DFT results

- WNi₇ [P-6m2]: WC (remark: doubtful: the average over energy may be far from the value at the Fermi level itself, and can even change the other way) electronic DOS in a window of about ±0.2 eV centered on the Fermi energy 0.966 states/eV per atom
- L12 TiPt3 [Pm-3m], +0.5% uniaxial strain along [001]: DFT-LDA (remark: doubtful) electronic DOS in a window of about ±0.2 eV centered on the Fermi energy 0.485 states/eV per atom